r2SCAN predicts that Rh2Al in Pnma has a states at the Fermi level of 0.57 per eV per atom.